Computed values

Task: estimate the optB88-vdW//rev-vdW-DF2 result for the (211) surface of RhAl (Pm-3m) (remark: not checked against measurements).
Answer: work function 4.65 eV

Q: What does ωB97M-V//r2SCAN+rVV10 give for Zr(NEtMe)4 adsorbed on amorphous SiO2 with 4.1 OH per nm² (coverage 0.69 per nm², reacted: ZrC12H34N4 (with H2 from the surface, on O)) (remark: the same calculation in r2SCAN+rVV10 missed its lab check; one small patch, and a learned potential made the glass; the surface is metastable, as it has a lower form; other products may be lower)?
A: The reactive adsorption energy relative to the gas-phase molecule (negative = exothermic) is -3.53 eV.

Q: What does DFT (PBEsol) give for diffusion of the Si vacancy along the Σ5 (310)[001] symmetric tilt grain boundary in fluorite CoSi2 (remark: not checked against measurements)?
A: The activation energy for migration along [001] is 1.63 eV, the activation energy for migration along [13̄0] is 1.97 eV, the excess migration barrier over bulk for the easiest direction is -0.10 eV and the migration barrier in the easiest direction minus the bulk's, plus the segregation energy is -1.66 eV.

Task: estimate the CCSD(T)//ωB97X-D3(BJ) result for dissociative electron attachment to gas-phase CuCl producing Cu⁻ and Cl (remark: not checked against measurements).
Answer: thermodynamic energy threshold E_thr at 0 K 2.51 eV

Q: What does harmonic transition-state theory on RPBE//rev-vdW-DF2 give for SiFI(ads) → SiI(ads) + F(ads) on CoSi(100) with mixed Co/Si termination?
A: The log₁₀ of the forward rate constant kf (s⁻¹) at 200 °C is 4.4, the log₁₀ of the forward rate constant kf (s⁻¹) at 300 °C is 5.9, the log₁₀ of the forward rate constant kf (s⁻¹) at 400 °C is 6.9 and the log10 of the backward rate constant in site⁻¹ s⁻¹ at 300 °C and unit coverages is 7.0.

Task: estimate the LAK on r2SCAN geometries result for an H atom (of a hydroxyl; nearest O at 0.991 and 1.73 Å; its O has Zn at 2.04 Å (which has 4 O), Zn at 2.11 Å (4 O), In at 2.30 Å (5 O)) at an O vacancy holding two H (charge +2; as one H on metal and a hydroxyl; the missing O was bonded to 2 In and 1 Zn; nearest metals In at 2.0 Å, In at 2.1 Å, Zn at 2.3 Å, In at 3.2 Å and Zn at 3.3 Å) in amorphous In-Ga-Zn oxide (In:Ga:Zn = 5:1:3) (remark: such values missed their lab check, which had only other elements; a learned potential made the glass).
Answer: ²H quadrupole coupling constant C_Q 0.213 MHz and η (EFG) 0.04

Q: What does DD-r2SCAN give for the point defect Ni_Si in zinc-blende Si₀.₅Ge₀.₅ (ordered compound, not a random alloy, M_tot(q = -1) = 1 μB, M_tot(q = -2) = 2 μB) (remark: the spin is unsure; such values missed their lab check)?
A: The 0 K emission peak width (FWHM) for capture of a CBM electron by the -1 charge state is 0.09 eV.

Task: estimate the PBEsol ΔSCF on r2SCAN+rVV10 geometries result for a surface Ga atom (bonded to 3 N, and to S of the adsorbate; 0.1 Å above the adsorbate-free surface's top heavy atom) beside reacted H2S (split into SH (on Ga) and H (on N)) on bare GaN(10-10) (coverage 1.01 per nm²) (remark: its lab check passed, but had no case like this; its calibration, in a metal, may not carry over; other products may be lower).
Answer: Ga 2p3/2 XPS peak position on a binding-energy scale zeroed at the adsorbate-free surface's vacuum level and calibrated with one measured line 1121.87 eV

Task: estimate the rev-vdW-DF2 result for SiBr₄* on Si-terminated C54-TiSi₂(111).
Answer: max. Br-Si bond length (adsorbate) 2.22 Å

Q: What does ωB97M-V/SMD//B3LYP-D4 with 12 explicit outer waters plus a DLPNO-CCSD(T) correction found without them give for H⁺ dissociation from aqueous [VO₂Cl(OH)]⁻ to form [VO₃Cl]²⁻ (remark: the same calculation in ωB97M-V/SMD missed its lab check; the method's mean absolute error on like measurements is 1.9 log units; a large T1 diagnostic)?
A: The pKa (25 °C) is 8.0.

Task: estimate the transition-state theory with Eckart tunneling on PBE0-D3(BJ)//ωB97X-D3(BJ) result for the vapor-phase conversion of Ir(CH₂CHCH₂)(CO)₂ into Ir(CH₂CHCH₂)(SiH₃)₂(CO)₂ via Si₂H₆ oxidative addition (remark: the same calculation in ωB97M-V missed its lab check on rates; may be far slower at low pressure).
Answer: log10 of the high-pressure-limit rate constant (cm³ molecule⁻¹ s⁻¹) at 100 °C -18.2, log10 of the high-pressure-limit rate constant (cm³ molecule⁻¹ s⁻¹) at 200 °C -17.5, log10 of the high-pressure-limit rate constant (cm³ molecule⁻¹ s⁻¹) at 300 °C -17.0 and log10 of the high-pressure-limit rate constant (cm³ molecule⁻¹ s⁻¹) at 400 °C -16.7

Task: estimate the ωB97M-V//ωB97X-D3(BJ) result for vapor-phase SiH₂ insertion into a bond of WOCl₄ producing WO(SiH₂Cl)Cl₃ (remark: this method missed its lab check on transition metals' reaction enthalpies).
Answer: molar reaction enthalpy ΔrH at T = 298 K -252.4 kJ mol⁻¹, ΔG_rxn (100 °C, 1 bar) -196.2 kJ mol⁻¹, ΔG_rxn (200 °C, 1 bar) -180.5 kJ mol⁻¹, ΔG_rxn (300 °C, 1 bar) -164.8 kJ mol⁻¹ and ΔG_rxn (400 °C, 1 bar) -149.2 kJ mol⁻¹